| Compound | Symmetry | Case | Theory | Result |
|---|---|---|---|---|
| CaPt2O4 | P42/mmc | neutral Pt-on-Ca antisite, 28-atom cell, from the pure elements | MACE-MPA-0 (machine-learned potential) | defect formation energy 7.4 eV |
| Co1 Ni6 Pt1 | P4/mmm | neutral Pt(Co), 32-atom supercell, referenced to the pure elements | PET-OMat-S (machine-learned potential) | defect formation energy -0.3 eV |
| Mg1 S4 Zn3 | P-43m | As(S), substituted fraction x = 1/16 | LAK | net spin magnetic moment per cell 1 μB; maximum site-projected spin moment 0.337 μB |
| Ir3 Zn1 | P-6m2 | - | MACE-MPA-0 (machine-learned potential) | ΔE_f 0.0 eV atom⁻¹ |